Calculated properties

compound, symmetry, method, result
monoclinic CoFe3Ni8, P2/m, PBEsol, magnetization M 1.23 Bohr magnetons per atom
orthorhombic Ge2SiZr, Amm2, PBE, average DOS within approximately ±0.2 eV of the Fermi level 0.455 states/eV per atom; Fermi-surface average of v_F 4.414 10⁵ m/s; G_Hill 35.89 GPa; modulus of elasticity (Hill average) 94.02 GPa; Poisson's ratio (Voigt–Reuss–Hill average) 0.310; aggregate compressional wave velocity V_P 5.012 km/s